First-principles data

compound, space group, case, method, result
B20 CoSi, P213, -2% biaxial strain in the (001) plane, PET-MAD-S 1.6 (machine-learned potential), "energy relative to the unstrained cell 11.03 meV/atom; mean in-plane stress, positive in tension -8.762 GPa"
InB3N2P2, P3m1, -, r2SCAN+rVV10, density of states within about 0.2 eV of the Fermi level 0.170 states/eV per atom